DFT results

When wurtzite-type Zn0.67Mg0.33O containing Si at 4.17% of cation sites and charge-balancing cation vacancies at 4.17% of cation sites (fully relaxed, single Zn28Mg16Si2O48 SQS) is calculated with DFT-LDA (remark: the same calculation in r2SCAN+rVV10 missed its lab check), the high-frequency dielectric constant perpendicular to the c axis is 3.84 and the optical dielectric constant along the c-axis is 3.91.

When wurtzite ZnO with Na on 16.7% of the cation sites and B on 16.7% of the cation sites (stress-free, one quasi-random Zn32Na8B8O48 cell) is calculated with r2SCAN meta-GGA (remark: the same calculation in r2SCAN+rVV10 missed its lab check), the high-frequency dielectric constant perpendicular to the c axis is 3.60 and the optical dielectric constant along the c-axis is 3.69.